At the LDA level, the (11-1) surface of monoclinic Zr5N6 in C2/m, monoclinic shows a surface energy per unit area of 2.05 J m-2.
At the HSE06 level, trigonal Cs3As2Cl9 in P-3m1, trigonal shows a theoretical bandgap energy of 3.20 eV.
At the QSGW with the vertex level, trigonal Li3LaAs2 in P-3m1, trigonal shows a vertex-corrected QSGW band gap of 0.84 eV and a vertex-corrected QSGW direct band gap of 1.35 eV.
At the r2SCAN level, the (41-50) surface of rhombohedral Y3Pd4 in R-3, rhombohedral shows a surface energy per unit area of 1.28 J m-2.